Calculated properties

RhH(CO)$_{4}$/O$_{2}$ thermal ALD process for Rh on Rh(111), doses: 10 Pa for 2 s then 100 Pa for 10 s, with 5 s purges; a mean-field microkinetic model on r2SCAN+rVV10//rev-vdW-DF2 (worse than guessing on published processes) (remark: this model missed its lab check; the model has no sink for the precursor's carbon, so any that stays limits growth; the slab's lower magnetic state isn't used; self-limited growth); net Rh growth per cycle (100 °C) 4.2 atoms/nm²
3C-SiC, $\mathrm{Rh_{C}}$ center, +1 charge state, excluding phonon scattering by free carriers; r2SCAN + T-matrix and Boltzmann transport (remark: this method missed its lab check on dopants that give free carriers; the defect's scattering is probably a little low; may not be converged in the phonon mesh); lattice thermal conductivity at 300 K (1e17 defects/cm³) 503 W/(m K); lattice thermal conductivity at 300 K (1e18 defects/cm³) 487 W/(m K); lattice thermal conductivity at 300 K (1e19 defects/cm³) 409 W/(m K); lattice thermal conductivity at 300 K (1e20 defects/cm³) 205 W/(m K)
gas-phase reaction ZnHF → Zn + HF; ωB97M(2)//PBE0-D3(BJ) (remark: not checked against measurements); reaction enthalpy at 298 K 67.0 kJ/mol
gas-phase dissociation Mo(tBu)Cl5 → MoCl5 + tBu; ωB97M-V//ωB97X-D3(BJ) (remark: not checked against measurements; the neutral has a lower form); bond dissociation energy at 0 K 0.07 eV
gas-phase reaction Ge(OMe)4 + H2S → Ge(OMe)3(SH) + MeOH; transition-state theory on CCSD(T)//PBE0-D3(BJ) (remark: not checked against measurements; the barrier from the reactants' complex may be much higher); log10 of the rate per molecule in s⁻¹ under 100 Pa of the co-reactant (200 °C) -7.0; log10 of the rate per molecule in s⁻¹ under 100 Pa of the co-reactant (300 °C) -5.4; log10 of the rate per molecule in s⁻¹ under 100 Pa of the co-reactant (400 °C) -4.2
the aqueous cleavage of the Si-F bond of Si(OH)2F-F by OH⁻, 3 further explicit waters, etchant at 1 mol/L, associative path; PBE0-D3(BJ)/SMD//B3LYP-D4 (remark: this method missed its lab check); Gibbs energy barrier at 25 °C (largest rise from the reactants or any minimum reached first) 56.5 kJ/mol; log10 of the Eyring rate per bond in s⁻¹ (25 °C, 1 mol/L of etchant) 2.9
the gas-phase reaction [SnI2]2 → 2 SnI2; a collision-limit estimate on ωB97M-V//PBE0-D3(BJ) (remark: not checked against measurements); log10 of an upper bound on the high-pressure rate constant in s⁻¹ (200 °C) 7.1; log10 of an upper bound on the high-pressure rate constant in s⁻¹ (300 °C) 9.3; log10 of an upper bound on the high-pressure rate constant in s⁻¹ (400 °C) 10.8
bare (001) surface of C54-TiSi$_{2}$, N atom (bonded to 2 C and Si, and to Ti of the surface) of intact adsorbed SiMe2(NMe2)2, coverage 0.64 × 10¹⁴ cm⁻²; PBEsol ΔSCF on r2SCAN+rVV10 geometries (remark: its lab check passed, but had no case like this; the thin slab distorts; the surface is metastable, as it has a lower form; the hole is probably overscreened in this small cell); core-level N 1s binding energy (from the Fermi level, calibrated to one measured line) 400.00 eV
amorphous SiO$_{2}$ with 4.1 OH/nm², band of the symmetric C-H stretch of CH3 bonded to C (one mode per cell) at the reacting site after the step O-H* + Si(nPr)(OMe)3 → O-Si(nPr)(OMe)2* + MeOH, A$_{cell}$ = 1.5 nm²; r2SCAN+rVV10 (remark: not checked against measurements; one small patch, and a learned potential made the glass; the product may have lower forms); infrared intensity (per cell, field normal to the surface) 20 km/mol
aqueous equilibrium [Fe(CN)5(H2O)]²⁻ + CN⁻ ⇌ [Fe(CN)6]³⁻ + H2O, ligand, in any protonation state: cyanide; LC-ωPBE-D3(BJ)/SMD//B3LYP-D4 with no outer waters (remark: the same calculation in ωB97M-V/SMD missed its lab check; the method's mean absolute error on like measurements is 8.8 log units; a species' energy may be somewhat high, as it was relaxed in another filling of its open shell); log10 of the binding constant at 25 °C 14.9
gas-phase reaction InH3(C2H4) → InH3 + C2H4; CCSD(T)//PBE0-D3(BJ); bond dissociation enthalpy at 298 K 32.2 kJ/mol
an extra Mo atom in amorphous SiOₓ with x = 1.5, charge +1, mean over cells; DD-PBE0 on r2SCAN geometries (remark: not checked against measurements; the glass is a bond-switching model; an electronic state is unsure; a saddle is unconfirmed); barrier to migrate 10 Å from its lowest site 1.62 eV
Rh/h-BN free-standing monolayer with a pentagon-heptagon grain boundary, tilt angle 21.8°, homoelemental B-B bonds (one Rh atom); r2SCAN+rVV10 (remark: this method missed its lab check); binding energy (at its deepest site, against the free atom, positive if bound) 2.35 eV; energy relative to the free atom (at the transition state for passing through) 0.85 eV; energy relative to bulk Rh (at its deepest site) 3.43 eV; energy relative to bulk Rh (at the transition state for passing through) 6.64 eV; energy relative to an adatom on the pristine sheet (at its deepest site) -1.35 eV; energy relative to an adatom on the pristine sheet (at the transition state for passing through) 1.86 eV
CH3 adsorbed on Ru(0001) precovered with 5.9 I per nm², 1.02 nm² cell; r2SCAN+rVV10//rev-vdW-DF2 (remark: the same calculation in rev-vdW-DF2 missed its lab check on clean surfaces); adsorption energy (negative if bound) -1.99 eV; change in adsorption energy from the clean surface (positive if weaker) 0.47 eV
gas-phase dissociative electron attachment e⁻ + YCp → Y + Cp⁻; r2SCAN-D4//ωB97X-D3(BJ) (remark: not checked against measurements; a ground state's spin is unsure; an atom's spin-orbit lowering may be too small); thermochemical threshold energy at 0 K 2.00 eV
process WSCl(g) + e⁻ → WCl(g) + S⁺(g) + 2e⁻; PBE0-D3(BJ)//ωB97X-D3(BJ) (remark: not checked against measurements); thermochemical threshold energy at 0 K 15.87 eV
bare monoclinic HfO2(-111), ordered monolayer of the thiol C2H6S (R-SH → RS* + H*, R = ethyl, H* on a surface anion); BEEF-vdW on rev-vdW-DF2 geometries (remark: this kind of calculation missed its lab check; at one density or more, protons moved, so the layer isn't quite the equation's product); packing density with the lowest energy per molecule (out of 2.29 and 4.58) 2.29 molecules/nm²
dissociation of adsorbed Si$_{3}$H$_{8}$ to adsorbed SiH$_{3}$SiH$_{2}$ and SiH$_{3}$ on Si-terminated TiSi(210) (lattice constants b < c < a); optB88-vdW//rev-vdW-DF2 (remark: the same calculation in rev-vdW-DF2 missed its lab check; an adsorbate has partly split; it probably has a faster way to split); activation barrier from the adsorbed reactant 0.35 eV
an extra O atom in amorphous TiN, in one cell, at the highest saddle of the easiest endless path, with nearby atoms Ti 1.90, Ti 1.95, Ti 1.97, Ti 2.13 Å away, without zero-point energy; PBEsol on rescaled r2SCAN geometries (remark: not checked against measurements; a most stable site has a host atom moved to another place, and a lower one may have been missed; for H in metallic glasses such barriers are mostly above the measured ones; a learned potential made the glass); activation energy of diffusion 3.39 eV
Mo(110)-(2×1) with 0.5 ML of O in threefold hollow sites, C atom (bonded to 2 C, and to 3 Mo of the surface; one of 2 alike) of intact adsorbed 3-hexyne, coverage 0.89 × 10¹⁴ cm⁻²; PBEsol ΔSCF on r2SCAN+rVV10 geometries (remark: its lab check passed, but had no case like this; a bond of the surface opens); core-level C 1s binding energy (from the Fermi level, calibrated to one measured line) 283.85 eV
MoCl5 adsorbed on bare Cu2O(111), coverage 0.81 per nm², reacted: split into MoOCl3 (with O from the surface, on Cu and O) and 2 × Cl (on Cu), 2 Mo-Cl bonds opened; RPBE-D3//r2SCAN+rVV10 (remark: not checked against measurements; the surface is metastable, as it has a lower form; other products may be lower); reactive adsorption energy from the gas (negative if exothermic) -5.39 eV
aqueous [Ce(C2O4)2(H2O)4]⁻, dodecahedral, doublet, ligand bound by 4 carboxyl O; ligand, in any protonation state: oxalate; ωB97M-V/SMD//B3LYP-D4 with no outer waters; lowest Wiberg bond order from Ce to the ligand's carboxyl O 0.39; highest Wiberg bond order from Ce to the ligand's carboxyl O 0.43; lowest Wiberg bond order from Ce to water 0.25; highest Wiberg bond order from Ce to water 0.26
gas-phase reaction ZnMe2(NCMe) → ZnMe2 + MeCN, NCMe: acetonitrile; PBE0-D3(BJ) (remark: a ligand is only loosely held); Zn-N distance to the leaving ligand in the reactant 2.612 Å; total Wiberg-Mayer bond order to the leaving ligand 0.04; Bader charge on the leaving ligand in the reactant 0.02 e; electronic dissociation energy to unrelaxed fragments 21 kJ/mol
an isolated pair of neutral Ca and Sn atoms, lowest electronic state found, positive if the Sn end is positive; scalar-relativistic r2SCAN; dipole moment (0.6 Å apart) -3.76 D; dipole moment (0.7 Å apart) -2.35 D; dipole moment (0.8 Å apart) -1.79 D; dipole moment (0.9 Å apart) -2.00 D; dipole moment (1 Å apart) -4.85 D; dipole moment (1.1 Å apart) -5.52 D
β-Si$_{3}$N$_{4}$(0001) surface terminated with 6.0 OH nm⁻² and 6.0 NH nm⁻², reaction O-[C3H9Si]* + MoO2Cl2 → O-MoOCl2(O[C3H9Si])* at a full inhibitor layer of (dimethylamino)trimethylsilane (bound by SiMe3(NMe2) + H* → SiC3H9* + C2H7N; 2.0 per nm²), less one molecule per cell,, 1.50 nm² periodic slab, gas held at 10 Pa; transition-state theory on HSE06-D3(BJ)//r2SCAN+rVV10 (remark: not checked against measurements; an unconfirmed saddle; the slab has a lower form; with estimated vibrations); log10 of the rate constant of the reaction from the adsorbed state in s⁻¹ (400 °C) -7.8
clean TiN(100), surface Ti atom (bonded to 5 N, and to Cl of the adsorbate; 0.1 Å above the adsorbate-free surface's top heavy atom; one of 2 alike) beside reacted Cl2 (split into 2 × Cl (on Ti)), coverage 0.86 × 10¹⁴ cm⁻²; RPBE ΔSCF on r2SCAN+rVV10 geometries (remark: its lab check passed, but had no case like this; other products may be lower); core-level Ti 2p3/2 binding-energy shift (relative to the substrate's own line) 0.52 eV
methyl-terminated OSG (SiCOH) with Me/Si ≈ 0.67 (Si$_{27}$C$_{18}$O$_{45}$H$_{54}$ cell), reaction Si-CH3 + HF → Si-F + CH4 of one molecule with one Si-CH3 bond, attack at the Si of one SiO3C1 unit, 1.83 Å bond taken as typical, leaving C attached to 3 H and 1 Si at 108°, 111° and 113° to this bond; r2SCAN+rVV10 (remark: this method missed its lab check on reaction energies; the glass is a bond-switching model); free energy of reaction (each gas at 1 bar, with the by-product removed to the gas, 25 °C) -1.58 eV; free energy of reaction (each gas at 1 bar, with the by-product removed to the gas, 400 °C) -1.55 eV; free energy of reaction (each gas at 1 bar, with the by-product removed to the gas, 900 °C) -1.48 eV
c-Si, $\mathrm{v_{Si}}$–$\mathrm{Se_{Si}}$ complex, charge 0, spin 1, about C3v symmetry, nucleus: Si with 4 Si at 2.36 to 2.37 Å, 3.99 Å from the atom with the most spin, mean of 6 alike; DD-PBE0 on HSE06 geometries (remark: the ground state is unsure); net spin on the atom (in its Voronoi cell) 0.032 electrons
a-InGaZnO (In:Ga:Zn = 5:1:3) with one O atom replaced by N, on a host O site, original nearest neighbours Zn (1.90 Å), Zn (2.10 Å), In (2.11 Å) and In (2.15 Å); HSE (remark: a learned potential made the glass; not checked against measurements, and a related check on crystals missed; a single hole may be bound too weakly; one site in one model); effective correlation energy U -0.13 eV
hexafluorobutadiene adsorbed on bare β-Ga2O3(010), coverage 0.73 per nm², reacted: split into F (on Ga) and C4F5 (on Ga and O), 1 C-F bond opened; rev-vdW-DF2//r2SCAN+rVV10 (remark: not checked against measurements; the surface is metastable, as it has a lower form; other products may be lower); reactive adsorption energy from the gas (negative if exothermic) -3.36 eV
a-InGaZnO (In:Ga:Zn = 1:1:4), O atom (bonded to 1 Ga and 2 Zn; 3.34 Å from the defect) at interstitial H (charge -1; as a hydroxyl; nearest metals Zn at 2.4 Å, Zn at 2.4 Å, Ga at 3.1 Å, In at 3.4 Å and Ga at 3.4 Å); r²SCAN (remark: such values missed their lab check; a learned potential made the glass; metals trap two of the electrons, and in HSE06 such forms are almost never as stable as charge +1); quadrupole coupling C_Q of ¹⁷O 5.09 MHz; field-gradient asymmetry η 0.44
aluminum- and titanium-doped Pca2_1 HfO$_{2}$ with the two dopants on 6.25% and 3.12% of the cation sites respectively and 1.56% of the O sites vacant for charge compensation, fully relaxed, one Hf$_{29}$Al$_{2}$TiO$_{63}$ special quasirandom structure (SQS), single-domain, x_1 along the long axis and x_3 along P, with P referenced to fluorite; r2SCAN+rVV10 (remark: not checked against measurements); elastic constant C11 323 GPa; elastic constant C22 400 GPa; elastic constant C33 407 GPa; elastic constant C23 134 GPa; elastic constant C13 99 GPa; elastic constant C12 132 GPa